First-principles data

With SevenNet-0 (machine-learned potential), we obtain for Hf5ZrVN7 in R3m (remark: not the ground state) an enthalpy of formation of -1.63 eV atom⁻¹. Calculations on the neutral selenium self-interstitial (Se_{i}) in Y2MnSe4 in Fd-3m, cubic (28-atom cell) with DFT (r2SCAN) yield a maximum displacement of a host atom from its unrelaxed position of 1.248 Å.